Calculated properties

## UNiAs2 (P4/nmm), neutral As interstitial, 32-atom cell
N12 results
electronic DOS in a window of about ±0.4 eV centered on the Fermi energy: 1.444 states/eV per atom
net spin magnetisation per cell: 0.020 μ_B
highest spin magnetic moment among all atomic sites: 1.829 μ_B

## Al7AgCa2 (P4mm), Pb_Ag center, site fraction 1/4
PBEsol results
electronic DOS in a window of about ±0.4 eV centered on the Fermi energy: 0.284 states/eV per atom

## Au6LuY (Pmm2)
optPBE-vdW results
electronic DOS in a window of about ±0.4 eV centered on the Fermi energy: 0.364 states/eV per atom
mixing enthalpy with respect to Pmmn YAu3 and Pmmn LuAu3: 1.124 meV per atom

## CrMoV2 (Fm-3m)
WC results
electronic DOS in a window of about ±0.4 eV centered on the Fermi energy: 1.002 states/eV per atom

## Ta2PdC (R-3m), neutral Pd-on-Ta antisite, 28-atom cell
PBEsol results
electronic DOS in a window of about ±0.4 eV centered on the Fermi energy: 0.528 states/eV per atom

## Ir3HfCa2 (P63/mmc), neutral V_Hf center, periodic cell with 36 atoms
HSE12 results
electronic DOS in a window of about ±0.4 eV centered on the Fermi energy: 0.399 states/eV per atom

## Al6Zr5Hf (Imm2), short dopant–dopant distance
r²SCAN+SOC results
electronic DOS in a window of about ±0.4 eV centered on the Fermi energy: 0.687 states/eV per atom

## L12 AuCu3 (Pm-3m), Re substituting for Au, 1 in 8
HSE06 results
electronic DOS in a window of about ±0.4 eV centered on the Fermi energy: 0.236 states/eV per atom